Calculated properties

Calculations on LaFeNi$_4$ [Cmmm] with r²SCAN yield a lead of parallel spins with both orders on one structure of 57.0 meV per magnetic atom, a change of the lead of parallel spins for each 1% more volume of -0.22 meV per magnetic atom, an excess volume of parallel spins over the opposed order of -0.09 % and a size of the moments with parallel spins over that in the opposed order of 1.19.
With r2SCAN+U, we obtain for Cu2FeVO4 [P-1] a lead of parallel spins with both orders on one structure of -41.1 meV per magnetic atom, a change of the lead of parallel spins for each 1% more volume of 3.08 meV per magnetic atom, a size of the moments with parallel spins over that in the opposed order of 1.02, an excess volume of parallel spins over the opposed order of 0.71 %, a share of the antiparallel order's lead that 1% more volume takes away of 7.5 % and a lead of the antiparallel order, with both orders on one structure of 41 meV per magnetic atom.
With r²SCAN, we obtain for Fe$_3$Sb [Pm$\bar{3}$m] a lead of parallel spins with both orders on one structure of 157.0 meV per magnetic atom, a change of the lead of parallel spins for each 1% more volume of -0.17 meV per magnetic atom, an excess volume of parallel spins over the opposed order of -0.11 % and a size of the moments with parallel spins over that in the opposed order of 1.01.
With r2SCAN+U, we obtain for delafossite cuprous ferrite a lead of parallel spins with both orders on one structure of -11.2 meV per magnetic atom, a change of the lead of parallel spins for each 1% more volume of 0.25 meV per magnetic atom, an excess volume of parallel spins over the opposed order of 0.06 %, a size of the moments with parallel spins over that in the opposed order of 1.02, a size of the change in the lead of parallel spins for 1% more volume of 0.25 meV per magnetic atom and a size of the change of volume that would bring the two orders level of 39.7 %.
With r²SCAN, we obtain for MnRhAs [P-62m] a lead of parallel spins with both orders on one structure of -21.2 meV per magnetic atom, a change of the lead of parallel spins for each 1% more volume of 1.04 meV per magnetic atom, an excess volume of parallel spins over the opposed order of 0.25 % and a size of the moments with parallel spins over that in the opposed order of 1.00.
With r²SCAN, we obtain for Fe$_8$Sb [R$\bar{3}$] a lead of parallel spins with both orders on one structure of 266.3 meV per magnetic atom, a change of the lead of parallel spins for each 1% more volume of 0.95 meV per magnetic atom, an excess volume of parallel spins over the opposed order of 0.69 % and a size of the moments with parallel spins over that in the opposed order of 1.07.
Calculations on Rb$_2$NiF$_4$ [I4/mmm] with r2SCAN+U yield a lead of parallel spins with both orders on one structure of -44.5 meV per magnetic atom, a change of the lead of parallel spins for each 1% more volume of 1.04 meV per magnetic atom, an excess volume of parallel spins over the opposed order of 0.30 %, a size of the moments with parallel spins over that in the opposed order of 1.01, a share of the antiparallel order's lead that 1% more volume takes away of 2.3 % and a lead of the antiparallel order, with both orders on one structure of 44 meV per magnetic atom.
With r2SCAN+U, we obtain for CoVO$_3$ [P$\bar{1}$] a lead of parallel spins with both orders on one structure of -23.6 meV per magnetic atom, a change of the lead of parallel spins for each 1% more volume of 1.14 meV per magnetic atom, an excess volume of parallel spins over the opposed order of 0.39 %, a size of the moments with parallel spins over that in the opposed order of 1.03, a share of the antiparallel order's lead that 1% more volume takes away of 4.8 % and a lead of the antiparallel order, with both orders on one structure of 24 meV per magnetic atom.
With r2SCAN+U, we obtain for LiVSi$_2$O$_6$ [Pbcn] a lead of parallel spins with both orders on one structure of -20.2 meV per magnetic atom, a change of the lead of parallel spins for each 1% more volume of 2.93 meV per magnetic atom, an excess volume of parallel spins over the opposed order of 0.32 %, a size of the moments with parallel spins over that in the opposed order of 1.01, a size of the change in the lead of parallel spins for 1% more volume of 2.93 meV per magnetic atom and a size of the change of volume that would bring the two orders level of 5.7 %.
Calculations on NiPdF$_6$ [Fm$\bar{3}$m] with r2SCAN+U yield a lead of parallel spins with both orders on one structure of -29.0 meV per magnetic atom, a change of the lead of parallel spins for each 1% more volume of 1.70 meV per magnetic atom, an excess volume of parallel spins over the opposed order of 0.25 %, a size of the moments with parallel spins over that in the opposed order of 1.08, a share of the antiparallel order's lead that 1% more volume takes away of 5.9 % and a lead of the antiparallel order, with both orders on one structure of 29 meV per magnetic atom.
Calculations on Ac$_2$NiMnO$_6$ [R$\bar{3}$] with r²SCAN yield a lead of parallel spins with both orders on one structure of 49.3 meV per magnetic atom, a change of the lead of parallel spins for each 1% more volume of -1.55 meV per magnetic atom, an excess volume of parallel spins over the opposed order of -0.24 % and a size of the moments with parallel spins over that in the opposed order of 1.02.
With r2SCAN+U, we obtain for Sr$_3$PbMn$_4$O$_{12}$ [Im$\bar{3}$m] a lead of parallel spins with both orders on one structure of -66.9 meV per magnetic atom, a change of the lead of parallel spins for each 1% more volume of 6.38 meV per magnetic atom, a size of the moments with parallel spins over that in the opposed order of 1.06, a size of the change in the lead of parallel spins for 1% more volume of 6.38 meV per magnetic atom and a size of the change of volume that would bring the two orders level of 7.9 %.
With r2SCAN+U, we obtain for cesium nickel chloride [P6$_3$/mmc] a lead of parallel spins with both orders on one structure of -2.6 meV per magnetic atom, a change of the lead of parallel spins for each 1% more volume of 0.33 meV per magnetic atom, an excess volume of parallel spins over the opposed order of 0.21 %, a size of the moments with parallel spins over that in the opposed order of 1.00, a size of the change in the lead of parallel spins for 1% more volume of 0.33 meV per magnetic atom and a size of the change of volume that would bring the two orders level of 8.1 %.
With r2SCAN+U, we obtain for CuFeF$_6$ [P2$_1$/c] a lead of parallel spins with both orders on one structure of -255.2 meV per magnetic atom, a change of the lead of parallel spins for each 1% more volume of -5.94 meV per magnetic atom and a size of the moments with parallel spins over that in the opposed order of 1.04.
Calculations on NaMnCrBr$_6$ [F$\bar{4}$3m] with r2SCAN+U yield a lead of parallel spins with both orders on one structure of 32.2 meV per magnetic atom, a change of the lead of parallel spins for each 1% more volume of -0.52 meV per magnetic atom, an excess volume of parallel spins over the opposed order of -0.18 % and a size of the moments with parallel spins over that in the opposed order of 1.01.
With r²SCAN, we obtain for Na$_2$ZnCoO$_4$ [Pc] a lead of parallel spins with both orders on one structure of -23.6 meV per magnetic atom, a change of the lead of parallel spins for each 1% more volume of -0.05 meV per magnetic atom, an excess volume of parallel spins over the opposed order of -0.01 % and a size of the moments with parallel spins over that in the opposed order of 1.02.
Calculations on SrV2Cl6 [P-31m] with r2SCAN+U yield a lead of parallel spins with both orders on one structure of -4.6 meV per magnetic atom, a change of the lead of parallel spins for each 1% more volume of 0.46 meV per magnetic atom, an excess volume of parallel spins over the opposed order of 0.17 %, a size of the moments with parallel spins over that in the opposed order of 1.01, a size of the change in the lead of parallel spins for 1% more volume of 0.46 meV per magnetic atom and a size of the change of volume that would bring the two orders level of 6.7 %.
With r2SCAN+U, we obtain for NiReF$_6$ [Pn$\bar{3}$] a lead of parallel spins with both orders on one structure of -24.5 meV per magnetic atom, a change of the lead of parallel spins for each 1% more volume of 2.11 meV per magnetic atom, an excess volume of parallel spins over the opposed order of 1.48 %, a size of the moments with parallel spins over that in the opposed order of 1.02, a size of the change in the lead of parallel spins for 1% more volume of 2.11 meV per magnetic atom and a size of the change of volume that would bring the two orders level of 10.3 %.
With r2SCAN+U, we obtain for Ba4Mn3SnO12 [R-3m] a lead of parallel spins with both orders on one structure of -29.3 meV per magnetic atom, a change of the lead of parallel spins for each 1% more volume of 1.12 meV per magnetic atom, an excess volume of parallel spins over the opposed order of 0.15 %, a size of the moments with parallel spins over that in the opposed order of 1.01, a size of the change in the lead of parallel spins for 1% more volume of 1.12 meV per magnetic atom and a size of the change of volume that would bring the two orders level of 23.8 %.
With r2SCAN+U, we obtain for Rb$_2$MnBr$_5$ [P4/mmm] a lead of parallel spins with both orders on one structure of -23.0 meV per magnetic atom, a change of the lead of parallel spins for each 1% more volume of -1.48 meV per magnetic atom, an excess volume of parallel spins over the opposed order of -0.65 % and a size of the moments with parallel spins over that in the opposed order of 1.01.
Calculations on iron phosphate [I$\bar{4}$] with r²SCAN yield a lead of parallel spins with both orders on one structure of -23.5 meV per magnetic atom, a change of the lead of parallel spins for each 1% more volume of -0.42 meV per magnetic atom and a size of the moments with parallel spins over that in the opposed order of 1.00.
Calculations on zinc-blende cobalt(II) oxide with r2SCAN+U yield a lead of parallel spins with both orders on one structure of -94.1 meV per magnetic atom, a change of the lead of parallel spins for each 1% more volume of 4.30 meV per magnetic atom, an excess volume of parallel spins over the opposed order of 1.87 % and a size of the moments with parallel spins over that in the opposed order of 1.03.
Calculations on K$_4$LiMnFe$_4$O$_{10}$ [I$\bar{4}$2d] with r2SCAN+U yield a lead of parallel spins with both orders on one structure of -243.6 meV per magnetic atom, a change of the lead of parallel spins for each 1% more volume of 2.19 meV per magnetic atom, an excess volume of parallel spins over the opposed order of 1.04 % and a size of the moments with parallel spins over that in the opposed order of 1.03.
With r²SCAN, we obtain for potassium chromite [P6$_3$/mmc] a lead of parallel spins with both orders on one structure of -16.3 meV per magnetic atom, a change of the lead of parallel spins for each 1% more volume of 2.52 meV per magnetic atom, a size of the moments with parallel spins over that in the opposed order of 1.02, an excess volume of parallel spins over the opposed order of 0.64 %, a size of the change in the lead of parallel spins for 1% more volume of 2.52 meV per magnetic atom and a size of the change of volume that would bring the two orders level of 4.7 %.
With r2SCAN+U, we obtain for Ac$_2$NiCoO$_6$ [R$\bar{3}$] a lead of parallel spins with both orders on one structure of 72.8 meV per magnetic atom, a change of the lead of parallel spins for each 1% more volume of -0.46 meV per magnetic atom, an excess volume of parallel spins over the opposed order of -0.07 % and a size of the moments with parallel spins over that in the opposed order of 1.07.
With r2SCAN+U, we obtain for InVCl$_2$F$_2$ [P4/mmm] a lead of parallel spins with both orders on one structure of -21.1 meV per magnetic atom, a change of the lead of parallel spins for each 1% more volume of 0.73 meV per magnetic atom, a size of the moments with parallel spins over that in the opposed order of 1.01, an excess volume of parallel spins over the opposed order of 0.19 %, a size of the change in the lead of parallel spins for 1% more volume of 0.73 meV per magnetic atom and a size of the change of volume that would bring the two orders level of 28.0 %.
Calculations on CuCo2ScO6 [R3] with r2SCAN+rVV10 yield a lead of parallel spins with both orders on one structure of 57.0 meV per magnetic atom, a change of the lead of parallel spins for each 1% more volume of 0.69 meV per magnetic atom, an excess volume of parallel spins over the opposed order of 0.05 % and a size of the moments with parallel spins over that in the opposed order of 1.35.
With r2SCAN+U, we obtain for CsMnCl3 [P63/mmc] a lead of parallel spins with both orders on one structure of -24.5 meV per magnetic atom, a change of the lead of parallel spins for each 1% more volume of 0.83 meV per magnetic atom, an excess volume of parallel spins over the opposed order of 0.57 %, a size of the moments with parallel spins over that in the opposed order of 1.00, a size of the change in the lead of parallel spins for 1% more volume of 0.83 meV per magnetic atom and a size of the change of volume that would bring the two orders level of 29.4 %.
Calculations on spinel CdCr2Se4 [Fd-3m] with r²SCAN yield a lead of parallel spins with both orders on one structure of 22.4 meV per magnetic atom, a change of the lead of parallel spins for each 1% more volume of 0.23 meV per magnetic atom, an excess volume of parallel spins over the opposed order of 0.06 % and a size of the moments with parallel spins over that in the opposed order of 1.01.
With r2SCAN+U, we obtain for cesium vanadium trichloride [P6$_3$/mmc] a lead of parallel spins with both orders on one structure of -120.3 meV per magnetic atom, a change of the lead of parallel spins for each 1% more volume of 2.82 meV per magnetic atom, an excess volume of parallel spins over the opposed order of 1.79 %, a size of the moments with parallel spins over that in the opposed order of 1.02, a size of the change in the lead of parallel spins for 1% more volume of 2.82 meV per magnetic atom and a size of the change of volume that would bring the two orders level of 37.5 %.
With r2SCAN+U, we obtain for Tl$_2$AgNiF$_5$ [P4/mmm] a lead of parallel spins with both orders on one structure of -32.1 meV per magnetic atom, a change of the lead of parallel spins for each 1% more volume of 1.12 meV per magnetic atom, an excess volume of parallel spins over the opposed order of 0.19 %, a size of the moments with parallel spins over that in the opposed order of 1.01, a share of the antiparallel order's lead that 1% more volume takes away of 3.5 % and a lead of the antiparallel order, with both orders on one structure of 32 meV per magnetic atom.
Calculations on L21 Co$_2$TaAl with r²SCAN yield a lead of parallel spins with both orders on one structure of 131.9 meV per magnetic atom, a change of the lead of parallel spins for each 1% more volume of -2.21 meV per magnetic atom, an excess volume of parallel spins over the opposed order of -0.64 % and a size of the moments with parallel spins over that in the opposed order of 0.97.